Simulation summary

Compound; Case; Method; Remark; Result
polar α-In₂Se₃-type monolayer Ga₂S₃ carrying a H-WTe₂ monolayer on top; 1×1 on 1×1 cells, the polar layer strained to fit, the polar layer's dipole towards H-WTe2, which lies on its fourfold side; optB86b-vdW; not checked against measurements; "valence band offset (H-WTe2's edge minus the polar layer's) 0.400 eV; valence band edge of H-WTe2 relative to the vacuum below the polar layer -6.361 eV; conduction band offset (H-WTe2's edge minus the polar layer's) -0.091 eV; conduction band edge of H-WTe2 relative to the vacuum below the polar layer -5.207 eV"
2D heterojunction of monolayer PtSe₂ and polar α-In₂Se₃-structured monolayer Al₂Se₃; 1×1 on 1×1 supercell, polar layer strained to match, polarization pointing away from PtSe₂, which sits on the sixfold-coordinated side; optB86b-vdW; not checked against measurements; "energy of the PtSe₂ valence-band top with respect to the polar layer's valence-band top 0.895 eV; PtSe₂ VBM with respect to the vacuum level below the polar layer -3.834 eV; energy of the PtSe₂ conduction band minimum minus that of the polar layer 0.603 eV; lowest conduction-band energy of PtSe₂ referred to the vacuum on the polar-layer side of the heterostructure -2.508 eV"
monolayer GaSe on a polar monolayer of α-In2Se3-type Al2Se3; 1×1 on 1×1 cells, the polar layer strained to fit, the polar layer's dipole away from GaSe, which lies on its sixfold side; HSE06 on r2SCAN+rVV10 geometries; not checked against measurements; "energy of the GaSe valence-band top with respect to the polar layer's valence-band top 0.913 eV; GaSe VBM with respect to the vacuum level below the polar layer -4.261 eV"
monolayer GaSe-type AlSe on a polar α-In₂Se₃-type Ga₂Se₃ monolayer; polarization away from AlSe (GaSe prototype), AlSe on the sixfold surface of the polar layer, 1×1 on 1×1 supercells, polar layer strained to fit; HSE06 on r2SCAN+rVV10 geometries; not checked against measurements; "valence band offset (GaSe-type AlSe's edge minus the polar layer's) 0.257 eV; valence band edge of GaSe-type AlSe relative to the vacuum below the polar layer -4.950 eV; conduction band offset (GaSe-type AlSe's edge minus the polar layer's) 0.946 eV; conduction band edge of GaSe-type AlSe relative to the vacuum below the polar layer -2.372 eV"